Computed values

NaNbO3 in R3c / HSE06@PBE / theoretical electronic band gap: 4.57 eV; vs experiment: NaNbO3 (Pbcm): band gap = 3.48 eV
N₃Sc₂Y, film with its surfaces parallel to the (110) planes, film thickness ~9 Å, {100}-oriented with respect to the parent cubic axes, In in place of the outermost Y / r2SCAN0 / theoretical electronic band gap: 2.48 eV